formula  case  method  remark  mean ICOHP of the intact back bonds to Cu before the modification (lifted surface Cu bonded to 2 S of the added atoms) [eV]  mean ICOHP of the intact back bonds to Cu after the modification (lifted surface Cu bonded to 2 S of the added atoms) [eV]
S-adsorbed Cu(111) (θ = 9.1 S/nm², initially adsorbate-free surface)  0.66 nm² supercell  r²SCAN+rVV10  a rebuilt layer, which a real surface needn't reach; from a provisional projection  -0.91  -0.52